When tetragonal lithium nickel copper phosphide (Li₂NiCuP₂) in P4̄m2 is calculated with r²SCAN, the magnetization M is 0.00 Bohr magnetons per atom.
We ran HSE06 on monoclinic Ga₅SbP₄ in Cm and found that its cell volume per atom is 21.9 Å^3/atom.
When ZnSe7 in C2 is calculated with r2SCAN+rVV10, the magnetization M is 0.00 Bohr magnetons per atom.
We ran r²SCAN on tetragonal intermetallic Ac₂PtTl₄In₄ in P4/mmm and found that its magnetization M is 0.00 Bohr magnetons per atom.
We ran r²SCAN on Mn4Si7 in P-4c2 and found that its E_f is -0.24 eV per atom. Experiment gives it a formation enthalpy of -308.5 kJ/mol (298 K).
When AgMoO2(AsO4) in Pnma is calculated with HSE06, the calculated bandgap is 3.21 eV.
When hexagonal Li₃Sc₃Ge₂As in P6̄2m is calculated with PBEsol, the E_f is -0.80 eV per atom.
When orthorhombic zirconium manganese silicide (ZrMnSi) in Pnma is calculated with r²SCAN, the cell volume per atom is 16.2 Å^3/atom.
We ran PBEsol, for the best-conducting or the mean polarisation on rhombohedral thallium barium lead oxide (TlBa₂PbO₆) in R3̄ (wavelength: 633, thickness: 200) and found that its lowest plasmon energy for the electric field along the most conductive direction or averaged over directions is 21.96 eV.
We ran r²SCAN on orthorhombic intermetallic Li₂IrPt in Imm2 and found that its magnetization M is 0.00 Bohr magnetons per atom.
We ran r²SCAN on NaVMoO6 in P1 and found that its calculated bandgap is 2.33 eV.
When cubic intermetallic ThBi in Fm3̄m is calculated with PBEsol, the ω_log (with SOC) is 5.9 meV, the clean-limit London penetration depth with spin-orbit coupling is 53 nm, the ξ_clean (incl. spin-orbit coupling) is 3702 nm and the λ⟨ω²⟩ with SOC is 29 meV².